Calculated properties

PET-MAD-S 1.6+D3(BJ) (machine-learned potential) gives Al3P2Sb (No. 115) a volume per atom of 22.9 Å³ per atom.

PET-OMat-S (machine-learned potential) gives ordered W1.5Mo1.5Pt (No. 115) a C44 of 157.9 GPa, a Poisson's ratio (Hill) of 0.338, a polycrystalline longitudinal sound velocity of 4.881 km s⁻¹, an isotropic aggregate VS of 2.412 km s⁻¹ and a Debye temperature ΘD from the average sound velocity of 321.8 K.

r2SCAN predicts that Al2CuNiPt2Ti2 (No. 115) (under 2.5 GPa) has a calculated band-gap energy of 0.00 eV.

LDA gives Nb3WS8 (C2/m) an electronic density of states near the Fermi level (within about 0.4 eV) of 0.481 states/eV per atom.

TM gives PtPd intermetallic (No. 141) a volume per atom of 14.8 Å³ per atom.

HLE17 predicts that CuGdOSe (No. 129) (+2.25% [100] uniaxial strain) has a largest single-site spin moment (m_max) of 6.601 μ_B.

r2SCAN gives orthorhombic palladium monosilicide (-1.2% [001] uniaxial strain) a wavenumber of the lowest-lying optical phonon at the Brillouin zone centre (negative if imaginary) of 86.20 cm-1.

r2SCAN predicts that cobalt gold phosphide (CoAuP) (No. 129) has a volumetric mass density of 11.37 g cm⁻³, a mean nearest-neighbor separation of 2.280 Å, a lattice constant a of 3.895 Å and a c-axis length of 5.524 Å.